crystal  space group  system  functional  remark  result
clean Rh(111) surface  -  surface Rh atom (bonded to H and 9 Rh; level with the adsorbate-free surface's top heavy atom; one of 2 alike) beside the adsorbed product of the step Me* → CH2* + H* (earlier: Me is adsorbed alone), coverage 1.01 per nm²  RPBE ΔSCF on r²SCAN+rVV10 geometries  the product may have lower forms  core-level Rh 3d5/2 binding energy (from the Fermi level, calibrated to one measured line) 306.81 eV; core-level Rh 3d5/2 binding-energy shift (relative to the substrate's own line) -0.41 eV
reaction Al(CH3CH(CH2)CH3)* + H* → Al* + CH3CH(CH3)CH3* on Al-terminated NiAl(100)  -  -  rev-vdW-DF2  this method puts whole depositions too far uphill  reaction energy (each species adsorbed separately) 0.27 eV
the reaction Co(CO)3(NO)* → Co(CO)2(NO)* + CO* on Co/Si-terminated CoSi(100) precovered with 13.7 Si per nm²  -  1.17 nm² cell  optB88-vdW//rev-vdW-DF2  the same calculation in rev-vdW-DF2 missed its lab check on clean surfaces' barriers  energy of the transition state relative to the gas-phase reactant -1.35 eV
(10-10) face of AlN with all outermost Al singly NH2-terminated and all outermost N singly H-terminated  -  reaction N-AlEt2* + NH2 → N-AlEt(CH2CH2)* + NH3 (hydrogen abstraction by a radical; following N-H* + AlEt3 → N-AlEt2* + C2H6; the grafted Al is bonded to one N and one NH2 of the surface), 0.93 nm² cell  r²SCAN+rVV10  no other adsorption site was searched  zero-point correction to the adsorption energy before reaction 0.08 eV
amorphous In-Ga-Zn-O (In:Ga:Zn = 1:3:6)  -  O atom (bonded to 4 Zn at 1.97 to 2.07 Å), defect-free, quenched sample 5  HSE06 on r²SCAN geometries  such values missed their lab check; a learned potential made the glass  quadrupole coupling C_Q of ¹⁷O -3.05 MHz
ordered Hf0.5Zr0.5O2  Pc  Ta_Hf center, polar orthorhombic phase, Hf and Zr in alternate (001) planes, charge -1, spin 1, about C1 symmetry, nucleus: O with 2 Zr at 2.03 to 2.17 Å and 1 Hf at 2.10 Å, 3.57 Å from the atom with the most spin  HSE06  -  net p spin on the atom (in its PAW sphere) 0.008 electrons
Ga on W's site in amorphous W64B20N16  -  mean over sites  PBEsol on r²SCAN geometries  not checked against measurements; a learned potential made the glass; only 2 sites gave a value; sites were chosen for an easy hop of the host's atom  binding energy to a neighbouring W vacancy (positive if they attract) 0.30 eV; barrier to hop into a neighbouring W vacancy 0.18 eV; activation energy of the vacancy hop relative to W's own (barrier difference less binding) -0.85 eV
Al0.75Sc0.25N:Ti,C (rock salt, Ti cation fraction 8.33%, C anion fraction 8.33%)  -  stress-free, one quasi-random Al32Sc12Ti4C4N44 cell  LDA  not checked against measurements  lattice constant a 4.165 Å
m-ZrO2 (-111) slab in vacuum (P21/c, 6 cation layers)  -  bare, doped with 2 Sm for Zr and 1 O vacancy per 44 Å² cell, dopants in the outermost cation layer  r²SCAN+rVV10  not checked against measurements  mean change on doping in the bond vectors of cation layer 1 (counted from the face near the dopants) 0.48 Å; mean change on doping in the bond vectors of cation layer 2 (counted from the face near the dopants) 0.08 Å; mean change on doping in the bond vectors of cation layer 3 (counted from the face near the dopants) 0.02 Å; mean change on doping in the bond vectors of cation layer 4 (counted from the face near the dopants) 0.01 Å; mean change on doping in the bond vectors of cation layer 5 (counted from the face near the dopants) 0.00 Å; mean change on doping in the bond vectors of cation layer 6 (counted from the face near the dopants) 0.01 Å
4H-SiC  -  Ge_Si-F_i, 4H polytype, charge -1, on the Si site with 4 C at 1.88 to 1.89 Å, atom: C with 3 Si at 1.83 to 1.93 Å, 1 Ge at 1.98 Å and 1 F at 2.27 Å, 2.0 Å from the defect  PBEsol ΔSCF on r²SCAN geometries  such values missed their lab check  core-level C 1s binding-energy shift (relative to the same site in the perfect crystal) -0.52 eV; core-level C 1s binding-energy shift (relative to the mean over C's sites in the perfect crystal) -0.54 eV
an extra H atom in amorphous Ru72B28  -  in one cell, at the most stable site, with nearby atoms Ru 1.80, Ru 1.91, Ru 1.98, Ru 2.07 Å away  r²SCAN  a learned potential made the glass  Bader charge of H -0.17 e; rough partial volume of H 1.5 Å³; largest displacement of a host atom (one of B) 0.05 Å
hydroxylated α-cristobalite SiO2(101) (single silanols, 4.9 OH/nm²)  -  band of the O-H stretch of weakly hydrogen-bonded OH bonded to Si (the lower in wavenumber of 2 such; one mode per cell) at the reacting site before the step Zr-O-H* + HfCl4 → Zr-O-HfCl3* + HCl (earlier: ZrCl4 binds at O-H and loses Cl as HCl, then H2O replaces the grafted group's Cl with OH, releasing HCl (three times)), 1.6 nm² cell  PBEsol  such values missed their lab check in r2SCAN+rVV10  harmonic wavenumber 3479 cm-1
bare w-ZnO(10-10)  -  surface O atom (bonded to 2 Zn, and to Si of the adsorbate; 0.2 Å above the adsorbate-free surface's top heavy atom) beside reacted SiH2I2 (split into H2ISi (on O and Zn) and I (on Zn)), coverage 0.75 per nm²  r²SCAN ΔSCF on r²SCAN+rVV10 geometries  its lab check passed, but had no case like this; other products may be lower  core-level O 1s binding energy (from the vacuum level of the adsorbate-free surface, calibrated to one measured line) 536.57 eV; core-level O 1s binding-energy shift (relative to the substrate's own line) 1.11 eV; initial-state part of the O 1s shift (relative to the substrate's own line) 0.49 eV; final-state (screening) part of the O 1s shift (relative to the substrate's own line) 0.62 eV
stibnite (Sb2S3)  -  F_i center  r²SCAN+rVV10 with HSE06 band edges  a lower state may be missing  transition level above valence band (+1/-1) 0.52 eV; transition level below conduction band (+1/-1) 1.31 eV
bare Ag(111) surface  -  ordered monolayer of the phosphonic acid C4H11O3P (R-PO(OH)2 → RPO3* + H2, R = butyl), 3.47 molecules per nm², 1 per cell  rev-vdW-DF2  this kind of calculation missed its lab check  monolayer thickness (from the uncoated surface's top atom to the molecules', not counting H) 6.9 Å
the reaction CH3OH* → CH3* + OH* on Mo(321) precovered with 1.2 C6H6 per nm²  -  1.67 nm² cell  r²SCAN+rVV10//rev-vdW-DF2  not checked against measurements  reaction energy (each species adsorbed separately) -2.52 eV